Computed values

At the r2SCAN+rVV10 level, a sheet of cadmium(II) bromide in R-3m, rhombohedral (4 ML) shows a me* of 0.29 m₀.

According to GGA-PBEsol, AlGa2Ag3Se6 in I-4, tetragonal has a me* of 0.07 m₀.

At the GGA-PBEsol level, IrRbTe2 in R-3m, rhombohedral shows a me* of 0.21 m₀.

At the r2SCAN+rVV10 level, ScLuC3N6 in R3, rhombohedral (remark: doubtful) shows a me* of 1.70 m₀.

According to r²SCAN, Ga2Cs2As2O in C2/m, monoclinic has a me* of 0.30 m₀.

At the GGA-PBEsol level, Pb5STe4 in R-3m shows a me* of 0.12 m₀.

According to LDA, a sheet of molybdenum ditelluride in P-6m2, hexagonal (2 ML) has a me* of 0.58 m₀.

According to r2SCAN+rVV10, Ni3PtO8 in P-3m1 has a me* of 0.95 m₀.

At the HSE06+D3(BJ) level, ZrHf2Se5S in Cm (remark: doubtful) shows a me* of 0.52 m₀.

At the r2SCAN+D3(BJ)-ATM level, a sheet of W3Mo2S5Se5 in Cm (1 layer) shows a me* of 0.41 m₀.

According to r²SCAN, Ni2TiHfSiGe in Cm, monoclinic (remark: doubtful) has a me* of 0.79 m₀.

According to r2SCAN+D4, In2Sb4Te9 in Cm (remark: doubtful: the gap is so narrow that the bands may be inverted) has a me* of 0.20 m₀.

At the rSCAN level, SrAs2Se2S2 in P1, triclinic shows a me* of 0.35 m₀.

At the r²SCAN level, HgAlBSnO6 in R3, rhombohedral shows a me* of 0.34 m₀.

At the r²SCAN level, In2SrGe2O8 in P-3, trigonal shows a me* of 0.39 m₀.

At the LDA level, a sheet of CdAlCl4 in P-1 (1 layer) shows a me* of 0.92 m₀.

According to GGA-PBEsol, Ca3BaSe4 in P4/mmm, tetragonal has a me* of 0.39 m₀.

At the HSE level, Pb5S2I6 in C2/m, monoclinic shows a me* of 0.44 m₀.

According to GGA-PBEsol, a sheet of SbSeO in C2, monoclinic (4 ML) has a me* of 0.46 m₀.

At the rVV10 level, a sheet of BiRhBr6 in C2 (2 layers) shows a me* of 3.51 m₀.

At the LDA level, Pb4Ca2Se3S3 in Pmmm, orthorhombic shows a me* of 0.26 m₀.

According to r²SCAN, Hg2CuBS4 in I-4, tetragonal has a me* of 0.10 m₀.

At the HSE06+D3 level, a sheet of Sn2S3Se in P-1, triclinic (1 ML) shows a me* of 0.34 m₀.

At the GGA-PBEsol level, barium platinate in P63mc, hexagonal (remark: doubtful) shows a me* of 1.32 m₀.